DFT results

When As2Te2Se (R-3m, #166) is calculated with evGW0 from r2SCAN, the E_g^dir (evGW₀) is 0.84 eV.
When NaCl-type BaTe is calculated with strained cells' stresses (r2SCAN), the longitudinal modulus M passed to AMSET is 55 GPa.
When Ra3CdO4 (R-3c) is calculated with Boltzmann equation in r2SCAN, the r2SCAN Boltzmann-equation mean phonon linewidth relative to frequency at room temperature is 9.60 %.
We ran DFT (r2SCAN) on the (010) surface of Cu2GeS3 (Imm2) and found that its surface energy γ is 0.38 J m⁻².
We ran Boltzmann equation in the hybrid HSE06, with Ag's mass set to 197 on Ag3SnP7 (P21/m, #11) (temperature: 300, mass of: Ag, mass: 197.0) and found that its average lattice thermal conductivity at room temperature from the Boltzmann transport equation (HSE06, mass of one element changed) is 2.17 W/mK, its maximum directional κ_lat at room temperature from the phonon BTE with HSE06 force constants and an artificial mass for one element is 2.52 W/mK, its HSE06 Boltzmann-transport lattice thermal conductivity κ_l along the poorest-conducting direction at room temperature after mass substitution on one element is 1.95 W/mK, its phonon thermal conductivity anisotropy (highest/lowest direction) at room temperature from the Boltzmann equation in HSE06, with mass substitution on one element is 1.29, its directionally averaged lattice thermal conductivity of the isotopically pure crystal at room temperature from the Boltzmann transport equation using HSE06, with an altered atomic mass for one element is 2.18 W/mK and its mean frequency-normalised phonon broadening at room temperature from HSE06 Boltzmann transport with one element's atomic mass artificially changed is 1.65 %.
We ran Eliashberg theory (on r2SCAN's linear response, with PBEsol's spin-orbit correction) on Sr3Ir (Cmcm, #63) and found that its γ (r2SCAN, with SOC correction if any) is 7.03 mJ/(mol K²), its superconducting transition temperature from anisotropic Eliashberg theory in r2SCAN, including any correction for spin-orbit coupling is 0.0 K, its dimensionless e-ph coupling constant is 0.18, its isotropic Eliashberg T_c is 0.0 K, its r2SCAN λ⟨ω²⟩ with spin-orbit correction where applied is 16 meV² and its logarithmic moment ω_log of the Eliashberg spectral function at the r2SCAN level, after any spin-orbit correction is 7.2 meV.
When K3TaO4 (Fmm2, #42) is calculated with hybrid DFT (HSE06), the calculated band gap E_g is 5.36 eV.
We ran Boltzmann equation in the hybrid HSE06 on Ag2GaAlO4 (P-3m1) and found that its relative coherence contribution to the lattice thermal conductivity at room temperature (BTE, HSE06) is 1.06 %, its κ_L anisotropy (max/min) at room temperature from the HSE06 phonon BTE is 1.01, its LTC in the most thermally resistive direction at room temperature from the phonon Boltzmann equation at the HSE06 level is 25.87 W/mK, its mean ratio of phonon linewidth to phonon frequency at room temperature from the Boltzmann equation with HSE06 force constants is 1.21 % and its κ_l,avg (HSE06, T = 300 K) is 25.93 W/mK.
When BaCaTi2O6 (Amm2) is calculated with hybrid DFT (HSE06), the calculated minimum direct band gap is 4.52 eV, the D_calc is 4.80 g/cm³ and the energy relative to competing phases is 22 meV/atom.
When TiNbB4 (P6/mmm) is calculated with r2SCAN with the coupling to phonons, the γ (r2SCAN, with SOC correction if any) is 4.33 mJ/(mol K²).
When SrGa4O7 (C2/c, #15) is calculated with r2SCAN+rVV10, the shear modulus G is 36 GPa and the tensile modulus is 98 GPa.
We ran strained cells' levels (r2SCAN, without spin-orbit coupling) on ZnHfN2 (P3m1, #156) and found that its electron deformation potential is 2.4 eV.
When Ca3Bi2Te6 (R-3m, #166) is calculated with Boltzmann equation in r2SCAN+rVV10, the Wigner coherence term as a fraction of the total lattice thermal conductivity at room temperature (r2SCAN, Boltzmann transport) is 8.63 %, the r2SCAN Boltzmann-equation mean phonon linewidth relative to frequency at room temperature is 1.48 % and the average lattice thermal conductivity at room temperature from the Boltzmann transport equation with r2SCAN is 1.95 W/mK.
When AgAlSiSe4 (I-4, #82) is calculated with Boltzmann equation in r2SCAN+rVV10, the max/min LTC anisotropy at room temperature (DFT-r2SCAN + BTE) is 1.01, the lowest directional κ_L at room temperature (r2SCAN, phonon BTE) is 1.89 W/mK, the r2SCAN+vdW average phonon linewidth-to-frequency ratio at room temperature is 2.5 % and the average lattice thermal conductivity at room temperature from the Boltzmann transport equation with r2SCAN is 1.91 W/mK.
When a (010) slab of ZnZrNb2O8 (C2/c, #15) is calculated with DFT (r2SCAN), the VBM depth below vacuum is 7.74 eV.
We ran DFT (r2SCAN) on a (107) slab of Pr3Pd4Ge4 (Immm, #71) and found that its surface energy γ is 1.08 J m⁻².
When cubic perovskite BaFeO3 is calculated with r2SCAN+DMFT at 600 K, paramagnetic, with an assumed rate for phonons, the electrical resistivity at 600 K from dynamical mean-field theory is 475 μΩ·cm and the DMFT Seebeck coefficient at 600 K is -4.4 μV/K.
We ran the Bethe-Salpeter equation for an X-ray absorption spectrum (on r2SCAN's bands) on Lu4Al2O9 (P21/c, #14) (remark: at one of O's 9 sites) and found that its BSE absorption cross-section at the first O K-edge peak is 1.66 Mb.
We ran r2SCAN+U on K2NaVOF5 (I4mm, #107) (remark: the magnetic order is undecided) and found that its total magnetic moment per atom is 0.10 μB per atom.
We ran DFT (r2SCAN) on hexagonal elpasolite Cs2NaGaF6 and found that its total magnetic moment per atom is 0.00 μB per atom.
When Sc6TeO12 (R-3, #148) is calculated with DFT (r2SCAN) (remark: without LO-TO splitting), the maximum zone-center phonon frequency (no LO-TO splitting) is 755 1/cm.
We ran DFT (r2SCAN) on Sr2Cd6In (P-3m1, #164) and found that its total magnetic moment per atom is 0.00 μB per atom.
When a (0001) slab of hexagonal Y2O2S is calculated with DFT (r2SCAN), the surface energy γ is 1.07 J m⁻².
When CdGa4As4S (R3m, #160) (temperature: 300) is calculated with Boltzmann equation in r2SCAN, the mean phonon thermal conductivity at room temperature calculated with the r2SCAN functional is 16.02 W/mK, the lowest directional κ_L at room temperature (r2SCAN, phonon BTE) is 9.47 W/mK, the max/min LTC anisotropy at room temperature (DFT-r2SCAN + BTE) is 2.04, the r2SCAN Boltzmann-equation mean phonon linewidth relative to frequency at room temperature is 0.70 % and the Wigner coherence term as a fraction of the total lattice thermal conductivity at room temperature (r2SCAN, Boltzmann transport) is 1.00 %.